First-principles data

Crystal & System & Theory & Remark & Result \\
\hline
amorphous In-Ga-Zn oxide (In:Ga:Zn = 5:1:3) & Ga atom (neighbours O at 1.93, 1.93, 1.99 and 2.03 Å; H at 1.66 Å; nearest metal Zn at 3.12 Å; 1.66 Å from the defect) at an O vacancy holding two H (charge 0; as two H on metals; the missing O was bonded to 3 In and 1 Ga; nearest metals Ga at 1.9 Å, In at 2.3 Å, In at 2.3 Å, In at 2.4 Å and In at 3.5 Å) & LAK ΔSCF on r²SCAN geometries & not checked against measurements; a learned potential made the glass & Ga 2p chemical shift in binding energy, referenced to the average of all Ga sites in the defect-free film 0.16 eV \\
1T-PtSe2 monolayer, free-standing, with one top-side Se point vacancy and one V atom & - & rev-vdW-DF2 on r²SCAN+rVV10 geometries & not checked against measurements & crossing barrier from the upper face to the lower face, with the landed adatom as initial state 2.43 eV \\
dissociation of [Zn(NH3)3(H2O)3]²⁺ into [Zn(NH3)3(OH)]⁺, H⁺ and 2 H2O in water & - & r²SCAN-D4/SMD//B3LYP-D4 with no outer waters and a literature proton hydration energy & the same calculation in ωB97M-V/SMD missed its lab check; the method's mean absolute error on like measurements is 4.0 log units & acid dissociation constant (pKa) at 25 °C 5.8 \\
free pair of neutral krypton and ruthenium atoms & lowest electronic state identified & scalar-relativistic r²SCAN & - & energy of the highest occupied orbital at an internuclear distance of 0.3 Å -4.71 eV; energy of the highest occupied orbital at an internuclear distance of 0.4 Å -1.07 eV; energy of the highest occupied orbital at an internuclear distance of 0.45 Å -5.74 eV; energy of the highest occupied orbital at an internuclear distance of 0.5 Å -6.59 eV; energy of the highest occupied orbital at an internuclear distance of 0.6 Å -5.89 eV; energy of the highest occupied orbital at an internuclear distance of 0.7 Å -6.12 eV \\